## Ga2Al2NP3 in Cm, (010) surface, 9.1 Å film
WC results
IP: 5.38 eV

## Hf$_{4}$ZrSe$_{8}$Te$_{2}$, neutral Zr on the Hf site (site 2 of 4) in a sheet, 30 atoms/cell
LDA results
remark: doubtful: the cell may not be fully relaxed
IP: 5.31 eV

## Pb4SnSSe4 in I4/m, (100) surface, 4.8 Å film
N12-SX results
IP: 4.52 eV

## TiTaO$_{4}$ in P2$_{1}$/c, monoclinic, (010) surface, t$_{film}$ = 9.4 Å
r²SCAN results
IP: 4.57 eV

## CsBaIrH$_{6}$ in F$\bar{4}$3m, cubic, (110) surface, t$_{film}$ = 8.8 Å
HSE06 results
IP: 4.89 eV

## CdZn$_{4}$S$_{3}$Te$_{2}$ in Imm2, orthorhombic, (010) surface, t$_{film}$ = 8.1 Å
PBEsol results
IP: 4.88 eV

## ZrTeHI in R3m, rhombohedral, 2D form, 1L
r²SCAN results
remark: doubtful
IP: 4.59 eV

## Nb$_{2}$WRuO$_{8}$ in Cmmm, orthorhombic, (010) surface, t$_{film}$ = 3.4 Å
HSE06 results
IP: 6.95 eV

## Li$_{2}$BaCaP$_{2}$ in P$\bar{3}$m1, trigonal, (11$\bar{2}$0) surface, t$_{film}$ = 6.6 Å
LDA results
IP: 3.13 eV

## TlCrOsO$_{6}$ in P312, trigonal, (11$\bar{2}$0) surface, t$_{film}$ = 7.6 Å
HISS results
IP: 7.34 eV

## MgY$_{2}$HfO$_{6}$ in P2$_{1}$/c, monoclinic, (010) surface, t$_{film}$ = 5.7 Å
HISS results
IP: 7.01 eV

## AuHS in Aem2, orthorhombic, 2D form, 3-layer-thick film
optB88-vdW results
IP: 4.95 eV